Crystal  Symmetry  Case  Functional  Remark  Result  observed
BaMn2NAs  I4mm  -  GGA-PBEsol  -  V/N 16.1 A^3/atom  -
HgGaBr4  P-1  under an applied pressure of 3 GPa  r²SCAN+D3(BJ)  -  frequency of the lowest Γ-point optical mode (negative values denote imaginary frequencies) 25.23 1/cm  -
SrLaYF8  C2  -  GGA-PBEsol  -  formation energy per atom -4.06 eV atom⁻¹  -
NiRu2  P-3m1  -  DFT-LDA  -  electronic density of states near the Fermi level (within about 0.2 eV) 1.407 states/eV per atom; average Fermi velocity 3.624 10⁵ m/s  -
NaPd3B  P6/mmm  -  DFT-LDA  doubtful: it includes the strain energy of another functional's geometry  formation energy per atom -0.31 eV atom⁻¹  -
RbAlMo2O8  P-3m1  -  MVS  -  calculated minimum direct band gap 4.538 eV  -
Ca2ZnTe2S  Immm  -  r2SCAN meta-GGA  -  calculated minimum direct band gap 1.955 eV  -
CdGa2SiO6  R3  -  optB88-vdW  doubtful  directional harmonic mean hole mass ⟨1/m_h*⟩⁻¹ 2.202 mₑ  -
MgTiSe3  R-3  cell parameters taken from MgSiSe3  r2SCAN meta-GGA  -  frequency of the lowest Γ-point optical mode (negative values denote imaginary frequencies) 78.66 1/cm  -
AgGaTe2  R-3m  -  HSE06 hybrid DFT  -  formation energy per atom -0.17 eV atom⁻¹  AgGaTe2 (I-42d): formation enthalpy = -119.6 kJ/mol (298 K, EMF)
KLiAgVTe4  I-4  -  r2SCAN meta-GGA  -  crystal density 4.506 g cm⁻³; average nearest-neighbor distance ⟨d_NN⟩ 2.724 angstrom; a-axis lattice constant 7.486 angstrom; unit-cell edge length c 9.408 angstrom; average distance from the Ag site to its 4 nearest neighbors 2.838 angstrom  -
In5Br3I2  C2/m  -  r2SCAN meta-GGA  -  crystal density 4.578 g cm⁻³; average nearest-neighbor distance ⟨d_NN⟩ 3.220 angstrom; a-axis lattice constant 16.81 angstrom; b 4.769 angstrom; unit-cell edge length c 11.99 angstrom; angle β between the conventional lattice vectors a and c 126.3 degrees  -